| formula | symmetry | theory | remark | highest optical phonon frequency at Γ [cm⁻¹] |
|---|---|---|---|---|
| orthorhombic CaAlNO | Pmc21 | r²SCAN | without LO-TO splitting | 738 |